Calculated properties

RPBE//r2SCAN+rVV10 predicts that the reaction C2H5* + H* → C2H6(g) (recombinative desorption) at an adatom and the nearest rest atom (N-C2H5 and Al-H) on 2×2-reconstructed AlN(0001) with N adatoms and H termination outside the reaction site (surface supercell of 1.00 nm²) (remark: r2SCAN+rVV10 missed its lab check on barriers; a lower path may exist) has an activation barrier of 3.63 eV and a reverse reaction barrier relative to the adsorbed product state of 2.20 eV.
CCSD(T)//ωB97X-D3(BJ) gives the gas-phase protolysis B(CH3)(OCH3)2 + CH3OH → B(OCH3)3 + CH4 a ΔH_rxn at 298 K of -124.8 kJ mol⁻¹.
rev-vdW-DF2 predicts that individual Sr atom on a free-standing 1H-TaS₂ monolayer in which O occupies one S site of the upper S plane (at the first-order saddle point of the penetration path) has a z − z_mid, with z_mid the mid-plane of the sheet of -3.44 angstrom, a Bader partial charge of strontium of 1.53 e, a m_Hirshfeld(Sr) of 0.00 Bohr magnetons, a total spin moment of the cell of 0.0 Bohr magnetons, a minimum Sr–S separation of 2.81 angstrom and a minimum Sr–Ta separation of 3.33 angstrom.
HSE06 gives a pair of neighbouring Cl_S substitutional defects in the same plane of a free-standing 2H-MoS₂ monolayer (remark: not checked against measurements) a binding energy (neutral defects, energy cost of separating the pair) of 0.36 eV.